First-principles data

* SbO(PO4) (C2/c), (110) surface, against: SiC: band alignment (HSE06, as a correction to r2SCAN+rVV10) barrier for electrons from cubic SiC by HSE06 -2.89 eV, barrier for holes from cubic SiC by HSE06 5.60 eV, limiting barrier from cubic SiC by HSE06 -2.89 eV
* LaLuAl2O6 (R3, rhombohedral), (11-20) facet, against: SiC: band alignment (HSE06, as a correction to r2SCAN) barrier for electrons from cubic SiC by HSE06 3.55 eV, barrier for holes from cubic SiC by HSE06 0.98 eV, limiting barrier from cubic SiC by HSE06 0.98 eV
* LuTaO4 (I4_1/a, tetragonal), (001) facet, against: SiC: band alignment (HSE06, as a correction to r2SCAN) barrier for electrons from cubic SiC by HSE06 1.65 eV, barrier for holes from cubic SiC by HSE06 2.17 eV, limiting barrier from cubic SiC by HSE06 1.65 eV